First-principles data

Ta<sub>4</sub>Nb<sub>3</sub>Co<sub>6</sub> [R-3m]
functional: r²SCAN
formation energy from the elements: -0.10 eV/atom

CsSrTmBr<sub>6</sub> [P312]
functional: r²SCAN+rVV10
formation energy from the elements: -2.20 eV/atom

Sr<sub>2</sub>CuZn<sub>3</sub>Sn<sub>4</sub> [P-4m2]
functional: r²SCAN
formation energy from the elements: -0.38 eV/atom

Ba<sub>4</sub>Au<sub>2</sub>N [P2<sub>1</sub>/m]
functional: r²SCAN
formation energy from the elements: -0.64 eV/atom

Mg<sub>3</sub>ZrCo<sub>8</sub> [R3m]
functional: r²SCAN
formation energy from the elements: -0.07 eV/atom

Mn2AsTe2 [R-3m]
functional: r²SCAN+rVV10
formation energy from the elements: -0.39 eV/atom

BaSm<sub>2</sub>NiO<sub>5</sub> [Immm]
functional: r²SCAN+U
formation energy from the elements: -3.07 eV/atom

SrRhAtO<sub>6</sub> [P312]
functional: r²SCAN
formation energy from the elements: -1.22 eV/atom

SrAl<sub>2</sub>Si<sub>2</sub> [Pnma]
functional: r²SCAN
formation energy from the elements: -0.33 eV/atom

RbPaS<sub>2</sub> [R-3m]
functional: r²SCAN+rVV10
formation energy from the elements: -1.71 eV/atom

Ba14SrMg [Amm2]
functional: r²SCAN
formation energy from the elements: -0.01 eV/atom

Pd<sub>3</sub>Au<sub>4</sub>Al<sub>4</sub> [Immm]
functional: r²SCAN
formation energy from the elements: -0.53 eV/atom